Simulation summary

[ωB97M-V/SMD//B3LYP-D4 with no outer waters] aqueous species Co(NH2OH)(H2O)5²⁺, octahedral, quartet, ligand bound by 1 O on N, protonated at amine N; ligand, in any protonation state: hydroxylamine: Wiberg bond order from Co to the ligand's O on N = 0.27, lowest Wiberg bond order from Co to water = 0.14, highest Wiberg bond order from Co to water = 0.15
[ωB97M-V/SMD//B3LYP-D4 with no outer waters] [Co(C2H4NO2)(H2O)4]⁺ in aqueous solution, octahedral, quartet, ligand bound by 1 O on N and 1 carbonyl O, protonated at amide N; ligand, in any protonation state: acetohydroxamate: Wiberg bond order from Co to the ligand's O on N = 0.27, Wiberg bond order from Co to the ligand's carbonyl O = 0.18, lowest Wiberg bond order from Co to water = 0.14, highest Wiberg bond order from Co to water = 0.15